DFT results

Formula & Space group & Case & Functional & Average DOS within approximately ±0.2 eV of the Fermi level [states/eV per atom] \\
\hline
MgPtPdAl & F-43m & (110) surface, 4.4 Å film & HISS & 0.375 \\